Calculated properties

Formula, Space group, Case, Method, Result
BiGeNaTe3, P3m1, "ε_[0001] = +1%, uniaxial", SCAN, calculated smallest direct gap 1.183 eV
ordered Ge0.5Si3.5C, Imm2, -, DFT-r2SCAN, volume 15.8 Å³/atom